{"formula": "Rh2GaGe", "sg": "Fm-3m", "xc": "LDA", "density of electronic states g(E) within roughly 0.2 eV on either side of the Fermi level [states/eV per atom]": 0.939, "⟨vF⟩ [10⁵ m/s]": 2.839}
{"formula": "TaRuIrCo", "sg": "Pmmm", "xc": "HSE06", "density of electronic states g(E) within roughly 0.2 eV on either side of the Fermi level [states/eV per atom]": 0.465, "⟨vF⟩ [10⁵ m/s]": 5.798}
{"formula": "TaHfMoS6", "sg": "P3m1", "case": "on the lattice of TaTiMoS6", "xc": "LDA", "density of electronic states g(E) within roughly 0.2 eV on either side of the Fermi level [states/eV per atom]": 0.365}
{"formula": "MgSn5", "sg": "Cmmm", "xc": "HSE06", "remark": "doubtful: it relaxed to a cell whose proportions differ from the given one's by over 8%", "density of electronic states g(E) within roughly 0.2 eV on either side of the Fermi level [states/eV per atom]": 0.429}
{"formula": "Ta4C3Si", "sg": "Pmm2", "case": "at the lattice parameters of Mo4C3Si", "xc": "HSE06", "density of electronic states g(E) within roughly 0.2 eV on either side of the Fermi level [states/eV per atom]": 0.496}
{"formula": "TiZrBi", "sg": "I4/mmm", "xc": "r2SCAN+SOC", "density of electronic states g(E) within roughly 0.2 eV on either side of the Fermi level [states/eV per atom]": 1.054}
{"formula": "Ti6N", "sg": "P-31m", "case": "+0.5% biaxial strain in the (0001) plane", "xc": "HSE06", "density of electronic states g(E) within roughly 0.2 eV on either side of the Fermi level [states/eV per atom]": 0.440, "strain-induced change in total energy [meV atom⁻¹]": 0.776, "average in-plane stress (tensile positive) [GPa]": 1.612}
{"formula": "TaPd", "sg": "Pmma", "xc": "HSE06", "density of electronic states g(E) within roughly 0.2 eV on either side of the Fermi level [states/eV per atom]": 0.742, "⟨vF⟩ [10⁵ m/s]": 4.412}